Simulation summary

At the r2SCAN on HSE06 geometries level, the Ti–C complex (Ti<sub>Zr</sub>–C<sub>O</sub>) in monoclinic ZrO<sub>2</sub> (charge -1, spin 1/2, on the O site with 4 Zr at a mean 2.21 Å, about C1 symmetry, nucleus: Zr with 6 O at 2.04 to 2.32 Å and 1 C at 2.26 Å, 2.26 Å from the atom with the most spin) (remark: hardly checked against measurements for such a metal; this charge is never the stable one; the isotropic part is numerically unsure by about 3 MHz; the isotropic part lacks core polarization; in a test radical the isotropic part was over 25% off the all-electron value) shows an isotropic ⁹¹Zr hyperfine coupling a of -21.1 MHz.